crystal & system & functional & remark & result \\
\hline
Zr diffusion along the Σ7 (21-30)[0001] symmetric tilt grain boundary in hcp Ru & - & RPBE & the same calculation in r2SCAN missed its lab check; may depend on the cell's width & activation energy in the easiest direction minus the bulk's -0.76 eV; activation energy in the easiest direction minus the bulk's, plus the segregation energy -2.78 eV \\
Si self-diffusion along the Σ5 (001) twist grain boundary in diamond-cubic Si & charge state 0 & PBEsol & not checked against measurements; not relaxed in its magnetic state & activation energy in the easiest direction minus the bulk's -0.77 eV \\
Ir self-diffusion along the coincidence interface of Ir(111) with bcc Ta(110) & near-coincidence match 6:5, rotated through 19.5°, Ta layer strained in plane by 0.8% and -1.3% & RPBE & the same calculation in r2SCAN missed its lab check; an idealized interface; metastable, as the host can rebuild around the defect; the defect probably lies lower away from the interface; may depend on the cell's width & activation energy in the easiest direction minus the bulk's -1.34 eV \\
Cl diffusion along the symmetrical [1-10] tilt boundary (Σ = 3, (112) boundary plane) in face-centred cubic Rh & - & r2SCAN & this method missed its lab check; may depend on the cell's width & activation energy in the easiest direction minus the bulk's -1.32 eV; activation energy in the easiest direction minus the bulk's, plus the segregation energy -2.45 eV \\
Si diffusion along the Σ9 (114)[1-10] symmetric tilt grain boundary in bcc Mo & - & PBEsol & the same calculation in r2SCAN missed its lab check; may depend on the cell's width & activation energy in the easiest direction minus the bulk's -1.94 eV; activation energy in the easiest direction minus the bulk's, plus the segregation energy -3.14 eV \\